{"compound": "a free-standing (101) film of 8 cation layers cut from polar orthorhombic (Pca21) HfO2", "system": "polar axis c, with 1 × (O replaced by 2 F) on each face per 36 Å² cell", "method": "r²SCAN on r²SCAN+rVV10 geometries", "remark": "not checked against measurements; includes the effect of the field from its faces' net charge; the bare film is only metastable; it may have no barrier to the lower form; only metastable", "E(products) − E(reactants) per O replaced by 2 F when the clean slab reacts with HF and liberates H2O [eV]": -3.379}